Calculated properties

HSE06 predicts that Ir5Rh (Amm2) has an average DOS within approximately ±0.2 eV of the Fermi level of 0.958 states/eV per atom.

PBEsol predicts that a (0001) film of Mg6Ir2Rh (about 8 Å thick (on the ordered crystal's own axes), with In for the outermost Mg) has an average DOS within approximately ±0.2 eV of the Fermi level of 0.273 states/eV per atom.

rVV10 predicts that NbW<sub>2</sub>S<sub>5</sub>Te (Cm) has an average DOS within approximately ±0.2 eV of the Fermi level of 0.383 states/eV per atom.

r2SCAN predicts that the (100) surface of CaIr2SiGe (P4/nmm) (6.2 Å film) has an average DOS within approximately ±0.2 eV of the Fermi level of 0.490 states/eV per atom.

HISS predicts that the (110) facet of HfTi<sub>3</sub>C<sub>2</sub>N<sub>2</sub> (P4mm) (10.9 Å thick layer) has an average DOS within approximately ±0.2 eV of the Fermi level of 0.187 states/eV per atom.

HSE06 gives the (11-20) facet of CoPtNiAl (R3m) (6.7 Å thick layer) an average DOS within approximately ±0.2 eV of the Fermi level of 0.216 states/eV per atom, a DOS spin polarization near E<sub>F</sub> of -3.80 % and a largest atomic spin magnetic moment of 2.049 μB.

HSE06 predicts that the (110) facet of RhPt<sub>5</sub> (P4/mmm) (7.8 Å thick layer) (remark: doubtful) has an average DOS within approximately ±0.2 eV of the Fermi level of 1.085 states/eV per atom.

r²SCAN+SOC predicts that the (0001) facet of Pt<sub>2</sub>Au (P-3m1) (20.9 Å thick layer) has an average DOS within approximately ±0.2 eV of the Fermi level of 0.997 states/eV per atom.

PBEsol predicts that the (001) facet of TiNb (P4/nmm) (19.3 Å thick layer) has an average DOS within approximately ±0.2 eV of the Fermi level of 1.505 states/eV per atom.

HISS predicts that the (101) surface of YbCuSb2 (P4/nmm) (11.7 Å film) has an average DOS within approximately ±0.2 eV of the Fermi level of 0.323 states/eV per atom.

PBEsol gives the (100) facet of SnZn<sub>2</sub>Sb<sub>2</sub> (I4cm) (16.6 Å thick layer) an average DOS within approximately ±0.2 eV of the Fermi level of 0.271 states/eV per atom.

HSE06 gives the (010) facet of Mo<sub>2</sub>C (Pnnm) (13.0 Å thick layer) an average DOS within approximately ±0.2 eV of the Fermi level of 0.485 states/eV per atom.

r2SCAN predicts that the (11-20) facet of PtAu<sub>2</sub> (P-3m1) (5.7 Å thick layer) has an average DOS within approximately ±0.2 eV of the Fermi level of 0.531 states/eV per atom.

HSE06 predicts that the (100) surface of HfNb5C4 (C2/m) (6.6 Å film) (remark: doubtful) has an average DOS within approximately ±0.2 eV of the Fermi level of 0.611 states/eV per atom.

HSE06 predicts that the (110) facet of VCr<sub>8</sub> (I4/mmm) (12.0 Å thick layer) has an average DOS within approximately ±0.2 eV of the Fermi level of 0.546 states/eV per atom.

HSE12s predicts that the (100) facet of Nb<sub>3</sub>Al<sub>2</sub> (P4/mbm) (13.9 Å thick layer) has an average DOS within approximately ±0.2 eV of the Fermi level of 0.522 states/eV per atom.